Simulation summary

[DFT-LDA] GaBSb2 (R3m), neutral Ga vacancy, 28-atom cell: density of states within about 0.4 eV of the Fermi energy = 0.190 states/eV per atom
[PBE+D3(BJ)] Nb₂W₂S₇Se (No. 156), neutral Nb interstitial, 36 atoms per supercell (remark: doubtful: the average over energy may be far from the value at the Fermi level itself, and can even change the other way): density of states within about 0.4 eV of the Fermi energy = 0.527 states/eV per atom